Calculated properties

We ran r²SCAN on the (20-21) surface plane of Ta6CoB2 [P-62m, No. 189] (non-spin-polarized) and found that its electron work function is 4.1 eV. We ran r²SCAN+rVV10 on Ca5P3O12F(0001) with a HfS2(0001) overlayer and found that its work of separation (WoS) is 0.308 J/m2, its shortest interfacial contact distance is 2.98 Å and its interfacial dipole shift is 0.161 eV.